Within r²SCAN, triclinic Cu4ZrO4 (P-1) is found to have a V/N of 11.1 Å^3/atom.